## tetragonal MnBe₁₆Sn₇Ge₈As₃₂ (P-4)
r2SCAN results
modulus of elasticity in shear: 46 GPa
E: 113 GPa

## rhombohedral CdGaSbTe (R3m), interstitial Li atom
the study of a defect (r²SCAN+rVV10, against HSE06's band edges) results
defect formation energy E_f (EF at midgap, most favorable chemical potentials): 0.23 eV
midgap interstitial formation energy E_form relative to the elemental phase: -1.02 eV

## monoclinic ZnMnGe₂O₆ (C2/c)
r²SCAN+U results
formation energy: -1.9 eV atom⁻¹

## tetragonal AgCuHgSnTe₄ (I-4)
r2SCAN results
minimum site-exchange energy of two unlike atoms: 0.10 eV

## monoclinic Ba₈Ca₇La₈Bi₈CdO₄₈ (C2/m)
r²SCANh results
V/N: 15 Å3/atom

## PuNi3-type PrNi₃
r2SCAN results
remark: 4f moments left out; the magnetic order is undecided
maximum atomic magnetic moment μ_max: 0.36 μ_B
saturation magnetisation μ_0M_s: 0.10 T
abs(P(EF)): 38 %
FM stabilisation energy against the most favourable competing order: 1 meV per magnetic atom
experiment: saturation moment per atom 0.393 μB (probably not fully saturated)

## cubic Y₂₇AsN₂₆ (Fm-3m)
r²SCANh results
formation energy: -1.9 eV atom⁻¹

## tetragonal Cu₈AgAl₂₇As₁₈Se₁₈ (P-4m2)
r²SCANh results
formation energy: -0.7 eV atom⁻¹

## hexagonal Zn₄InGaO₇ (P6₃/mmc)
HSE06 results
calculated direct band gap: 2.79 eV
calculated energy gap including spin-orbit interaction: 2.78 eV
experiment: Zn4InGaO7 (amorphous): optical gap 2.85 eV (298 K, nominal target composition, film Zn content differs, Tauc plot)

## monoclinic Mg₂C₃ (C2/m), interstitial Ni atom
r2SCAN results
binding energy (BE) of one additional Ni atom: -2.39 eV
relaxation volume of one Ni interstitial: 18.4 Å^3
change in total magnetization of the cell upon insertion of one Ni atom: 0.00 μ_B

## tetragonal Sc₅TlGa₂ (I4/mcm), (001) slab
r2SCAN results
electron work function: 4.2 eV

## rhombohedral Ba₈V₇O₂₂ (R-3m)
r2SCAN results
mass density: 5.42 g/cc
energy relative to competing phases: 0 meV/atom
E_coh: 6.05 eV atom⁻¹

## orthorhombic ZnAlPS (Pca2₁)
r2SCAN results
formation energy: -0.9 eV atom⁻¹

## BaCaVO(PO4)2 (P21/c)
r²SCAN+U results
K0: 86 GPa

## cubic Al₃TiN₄ (Pm-3m), neutral N vacancy defect
r2SCAN results
net magnetic moment of the vacancy supercell relative to the pristine supercell: 0.00 μ_B

## tetragonal Ho₅Tl₃ (I4/mcm), (213) slab
r2SCAN results
surface energy σ: 1.1 J m⁻²